MgCdGe2As4 [I-4], -1% uniaxial strain along [100] by BLYP -> calculated E<sub>g</sub>^dir 0.244 eV
Cd<sub>3</sub>ZnMg<sub>2</sub>O<sub>6</sub> [P1, no. 1] by LDA (remark: doubtful: it includes the strain energy of another functional's geometry) -> formation enthalpy -1.86 eV per atom